Within r2SCAN with spin-orbit coupling, by independent particles and with the shift to HSE06's gap, where absorption reaches 1 per μm, Zn4Sn2SeS3Cl8 [No. 13] (gap: HSE06, wavelength: 589, thickness: 500) (remark: by direct transitions alone, 0.48 eV above the indirect gap) is found to have a photon energy at which absorption reaches 1 per μm with spin-orbit coupling of 2.78 eV.